Q: What does r2SCAN meta-GGA give for anti-K2NiF4-type Ca4As2O?
A: The volume is 22.6 Å3/atom.

Q: What does diffusion Monte Carlo on cohesion (with LDA's fixed nodes, against r2SCAN) give for β-TeO3?
A: The diffusion Monte Carlo correction to the cohesive energy is -0.37 eV atom⁻¹.

Task: estimate the r2SCAN meta-GGA result for NaNO3 (C2/c).
Answer: formation energy per atom -0.97 eV atom⁻¹
When NaNO3 (R-3c) is measured, the formation enthalpy is -467.9 kJ/mol (298 K).

Q: What does DFT (PBE) give for vanadium chromium carbide (VCr2C2) (Cmcm)?
A: The net spin moment is 0.00 Bohr magnetons per atom.